We ran ωB97X-D3(BJ) on the metathesis reaction SiH3N(CH3)2 + TiCl4 → SiH2ClN(CH3)2 + TiHCl3 in the gas phase and found that its Si–Cl internuclear separation for the new bond in the first-listed product is 2.07 Å, its Mayer bond order (MBO) of the newly formed Si–Cl bond in the first product is 1.11, its q_Hirshfeld(Si) in product 1 is 0.36 e, its Ti-H bond length in the second product (bond formed by the reaction) is 1.65 Å, its second-product Mayer bond order for the newly created Ti–H bond is 0.97 and its partial atomic charge of titanium in the second product (Hirshfeld method) is 0.44 e.
We ran ωB97X-D3(BJ) on the oxidative addition IrH(CO)3(g) + SiH2Cl2(g) → IrH(SiH2Cl)Cl(CO)3(g) and found that its r_Si–Cl (broken bond, product geometry) is 2.97 Å, its MBO(Si···Cl) for the cleaved bond in the product is 0.14, its d(Ir–Si) of the new bond in the product is 2.39 Å, its Mayer bond index for the Ir-Si bond formed in the product is 0.75, its d(Ir–Cl) of the new bond in the product is 2.38 Å and its Mayer bond index for the Ir-Cl bond formed in the product is 0.67.
We ran B3LYP-D4/C-PCM on the intermediate in the aqueous cleavage of the Si-Cl bond of Si(SiH3)3-Cl (a cluster model of silicon after a halogen's etch) by HF (1 further explicit water, etchant at 1 mol/L, associative path; at this point: adduct) and found that its distance between the central Si and the leaving Cl is 2.531 Å, its new Si–F bond length is 1.829 Å and its new bond–leaving group bond angle is 179 degrees.